DFT results

## rhombohedral KNbO3 (R3m), +2% biaxial strain in the (11-20) plane
r2SCAN+D3(BJ) results
energy relative to the unstrained cell: 7.806 meV/atom
mean in-plane stress, positive in tension: 4.653 GPa